{"compound": "Sc8Zr2LiZn", "space_group": "I4/mmm", "method": "MACE-MPA-0 (machine-learned potential)", "elastic stiffness coefficient c44 [GPa]": 46.36, "Hill-averaged Poisson ratio": 0.237, "longitudinal sound velocity vl (polycrystalline) [km/s]": 4.979, "polycrystalline transverse sound velocity [km/s]": 2.924, "Debye temperature ΘD from the average sound velocity [K]": 341.2}
{"compound": "Cr2RhAu5", "space_group": "I4/mmm", "method": "PET-OMat-S (machine-learned potential)", "elastic stiffness coefficient c44 [GPa]": 57.21, "Hill-averaged Poisson ratio": 0.366, "longitudinal sound velocity vl (polycrystalline) [km/s]": 3.398, "polycrystalline transverse sound velocity [km/s]": 1.562, "Debye temperature ΘD from the average sound velocity [K]": 205.1}
{"compound": "monocalcium aluminate", "space_group": "Fd-3m", "method": "GGA-PBEsol", "elastic stiffness coefficient c44 [GPa]": 87.65, "Hill-averaged Poisson ratio": 0.366, "longitudinal sound velocity vl (polycrystalline) [km/s]": 8.257, "polycrystalline transverse sound velocity [km/s]": 3.798, "Debye temperature ΘD from the average sound velocity [K]": 577.0}
{"compound": "Y2ZrO3", "space_group": "I4/mmm", "method": "GGA-PBEsol", "elastic stiffness coefficient c44 [GPa]": 30.08, "Hill-averaged Poisson ratio": 0.337, "longitudinal sound velocity vl (polycrystalline) [km/s]": 6.044, "polycrystalline transverse sound velocity [km/s]": 2.998, "Debye temperature ΘD from the average sound velocity [K]": 427.1}
{"compound": "CsCl-type iron monosilicide", "method": "r²SCAN", "elastic stiffness coefficient c44 [GPa]": 110.0, "Hill-averaged Poisson ratio": 0.292, "longitudinal sound velocity vl (polycrystalline) [km/s]": 8.048, "polycrystalline transverse sound velocity [km/s]": 4.365, "Debye temperature ΘD from the average sound velocity [K]": 669.5, "measured": "FeSi (phase not stated): Debye temperature 680 K (from elastic constants, calculated from measured elastic constants)"}
{"compound": "Cd7S4Te3", "space_group": "R3m", "method": "GGA-PBEsol", "elastic stiffness coefficient c44 [GPa]": 12.93, "Hill-averaged Poisson ratio": 0.361, "longitudinal sound velocity vl (polycrystalline) [km/s]": 3.602, "polycrystalline transverse sound velocity [km/s]": 1.682, "Debye temperature ΘD from the average sound velocity [K]": 184.6}
{"compound": "Na2YInI6", "space_group": "R3", "method": "GGA-PBEsol", "elastic stiffness coefficient c44 [GPa]": 6.56, "Hill-averaged Poisson ratio": 0.353, "longitudinal sound velocity vl (polycrystalline) [km/s]": 2.189, "polycrystalline transverse sound velocity [km/s]": 1.043, "Debye temperature ΘD from the average sound velocity [K]": 102.3}
{"compound": "CaTeF6", "space_group": "Fm-3m", "method": "GGA-PBEsol", "elastic stiffness coefficient c44 [GPa]": 6.96, "Hill-averaged Poisson ratio": 0.334}
{"compound": "CuZn2WAs4", "space_group": "I-42m", "method": "MACE-MPA-0 (machine-learned potential)", "elastic stiffness coefficient c44 [GPa]": 11.78, "Hill-averaged Poisson ratio": 0.411}
{"compound": "MgMoIr2", "space_group": "P4/mmm", "method": "PET-OMAD-S (machine-learned potential)", "elastic stiffness coefficient c44 [GPa]": 142.7, "Hill-averaged Poisson ratio": 0.244, "longitudinal sound velocity vl (polycrystalline) [km/s]": 5.114, "polycrystalline transverse sound velocity [km/s]": 2.974, "Debye temperature ΘD from the average sound velocity [K]": 401.1}
{"compound": "Cd4PbS5", "space_group": "I4/mmm", "method": "PET-MAD-S 1.6 (machine-learned potential)", "elastic stiffness coefficient c44 [GPa]": 29.98, "Hill-averaged Poisson ratio": 0.297, "longitudinal sound velocity vl (polycrystalline) [km/s]": 4.248, "polycrystalline transverse sound velocity [km/s]": 2.283, "Debye temperature ΘD from the average sound velocity [K]": 272.8}
{"compound": "ordered Cd0.75Hg0.25Se0.5Te0.5", "space_group": "P3m1", "method": "vdW-DF2", "elastic stiffness coefficient c44 [GPa]": 8.90, "Hill-averaged Poisson ratio": 0.352, "longitudinal sound velocity vl (polycrystalline) [km/s]": 2.891, "polycrystalline transverse sound velocity [km/s]": 1.380, "Debye temperature ΘD from the average sound velocity [K]": 139.7}
{"compound": "ordered In0.6Ga0.4P0.4Sb0.6", "space_group": "R3m", "method": "SevenNet-l3i5 (machine-learned potential)", "elastic stiffness coefficient c44 [GPa]": 16.99, "Hill-averaged Poisson ratio": 0.296, "Vickers hardness HV from an empirical formula [GPa]": 2.729, "longitudinal sound velocity vl (polycrystalline) [km/s]": 3.501, "polycrystalline transverse sound velocity [km/s]": 1.884, "Debye temperature ΘD from the average sound velocity [K]": 202.2}
{"compound": "CsGeF3", "space_group": "R3c", "method": "SevenNet-0 (machine-learned potential)", "elastic stiffness coefficient c44 [GPa]": 6.76, "Hill-averaged Poisson ratio": 0.289, "longitudinal sound velocity vl (polycrystalline) [km/s]": 2.326, "polycrystalline transverse sound velocity [km/s]": 1.267, "Debye temperature ΘD from the average sound velocity [K]": 147.8}
{"compound": "Sr3NF3", "space_group": "Pm-3m", "method": "GGA-PBEsol", "elastic stiffness coefficient c44 [GPa]": 33.43, "Hill-averaged Poisson ratio": 0.234, "longitudinal sound velocity vl (polycrystalline) [km/s]": 5.402, "polycrystalline transverse sound velocity [km/s]": 3.184, "Debye temperature ΘD from the average sound velocity [K]": 392.7}
{"compound": "Ti6AgTe2", "space_group": "P-62m", "method": "PET-OMAD-S (machine-learned potential)", "elastic stiffness coefficient c44 [GPa]": 52.73, "Hill-averaged Poisson ratio": 0.337, "longitudinal sound velocity vl (polycrystalline) [km/s]": 5.194, "polycrystalline transverse sound velocity [km/s]": 2.574, "Debye temperature ΘD from the average sound velocity [K]": 329.0}
{"compound": "Cs2AuBr", "space_group": "R-3m", "method": "SevenNet-0 (machine-learned potential)", "elastic stiffness coefficient c44 [GPa]": 4.88, "Hill-averaged Poisson ratio": 0.395, "longitudinal sound velocity vl (polycrystalline) [km/s]": 1.641, "polycrystalline transverse sound velocity [km/s]": 0.684, "Debye temperature ΘD from the average sound velocity [K]": 61.96}
{"compound": "ZrPtGe", "space_group": "P63mc", "method": "PET-OMAD-S (machine-learned potential)", "elastic stiffness coefficient c44 [GPa]": 73.32, "Hill-averaged Poisson ratio": 0.325, "longitudinal sound velocity vl (polycrystalline) [km/s]": 4.459, "polycrystalline transverse sound velocity [km/s]": 2.268, "Debye temperature ΘD from the average sound velocity [K]": 291.4}
{"compound": "Ca2TeH2", "space_group": "I4/mmm", "method": "PET-MAD-S 1.6 (machine-learned potential)", "elastic stiffness coefficient c44 [GPa]": 25.38, "Hill-averaged Poisson ratio": 0.198, "longitudinal sound velocity vl (polycrystalline) [km/s]": 4.796, "polycrystalline transverse sound velocity [km/s]": 2.943, "Debye temperature ΘD from the average sound velocity [K]": 363.3}
{"compound": "ordered Hf2.5Ti0.5Sn", "space_group": "I4/mmm", "method": "PET-OMat-S (machine-learned potential)", "elastic stiffness coefficient c44 [GPa]": 66.37, "highest phonon frequency at q = 0 for the cell used in the calculation [1/cm]": 166.9, "Hill-averaged Poisson ratio": 0.357, "longitudinal sound velocity vl (polycrystalline) [km/s]": 3.596, "polycrystalline transverse sound velocity [km/s]": 1.696, "Debye temperature ΘD from the average sound velocity [K]": 205.3}
{"compound": "TaNbMoRh", "space_group": "P4mm", "method": "PET-OMat-S (machine-learned potential)", "elastic stiffness coefficient c44 [GPa]": 65.77, "Hill-averaged Poisson ratio": 0.352, "longitudinal sound velocity vl (polycrystalline) [km/s]": 5.099, "polycrystalline transverse sound velocity [km/s]": 2.438, "Debye temperature ΘD from the average sound velocity [K]": 320.1}
{"compound": "La2PtSe", "space_group": "R-3m", "method": "PET-OMat-S (machine-learned potential)", "elastic stiffness coefficient c44 [GPa]": 19.19, "Hill-averaged Poisson ratio": 0.347, "longitudinal sound velocity vl (polycrystalline) [km/s]": 3.314, "polycrystalline transverse sound velocity [km/s]": 1.604, "Debye temperature ΘD from the average sound velocity [K]": 175.1}
{"compound": "Mg2Pd3Si", "space_group": "R-3m", "method": "SevenNet-l3i5 (machine-learned potential)", "elastic stiffness coefficient c44 [GPa]": 34.11, "Hill-averaged Poisson ratio": 0.336, "longitudinal sound velocity vl (polycrystalline) [km/s]": 5.125, "polycrystalline transverse sound velocity [km/s]": 2.545, "Debye temperature ΘD from the average sound velocity [K]": 335.4}
{"compound": "Ta2HfMoP4", "space_group": "P3m1", "method": "PET-MAD-S 1.6 (machine-learned potential)", "elastic stiffness coefficient c44 [GPa]": 152.6, "Hill-averaged Poisson ratio": 0.219, "longitudinal sound velocity vl (polycrystalline) [km/s]": 5.514, "polycrystalline transverse sound velocity [km/s]": 3.306, "Debye temperature ΘD from the average sound velocity [K]": 433.4}